DFT results

| crystal | space group | theory | result |
|---|---|---|---|
| O4 Ti1 V1 | #31 | r²SCAN+U and HSE06 | C11 334 GPa; C12 120 GPa; C13 107 GPa; C22 343 GPa; C23 153 GPa; C33 196 GPa |
| Cu2 S1 Se3 Si1 Zn1 | #8 | r2SCAN meta-GGA | C11 124 GPa; C12 38.8 GPa; C13 61.7 GPa; C22 131 GPa; C23 61.8 GPa; C33 103 GPa |
| C2 Cu1 K2 O6 | #43 | r²SCAN and HSE06 | C44 9.7 GPa; C55 7.2 GPa; C66 27.8 GPa |
| O4 Pr4 Se3 | #38 | r2SCAN meta-GGA | C11 160 GPa; C12 48.8 GPa; C13 48.8 GPa; C22 179 GPa; C23 60.3 GPa; C33 125 GPa |